{"compound": "tetragonal In2ZnIrBa", "space_group": "P4/mmm", "method": "r²SCAN", "interband imaginary permittivity ε″ at 3 eV": 17, "interband imaginary permittivity ε″ at 5 eV": 6.0}
{"compound": "rhombohedral Cu9Zr2Y", "space_group": "R-3m", "method": "r²SCAN", "shortest Cu–Cu bond length [Å]": 2.49, "nearest-neighbour bond length d(Y–Cu) [Å]": 2.89, "nearest-neighbour bond length d(Zr–Cu) [Å]": 2.91}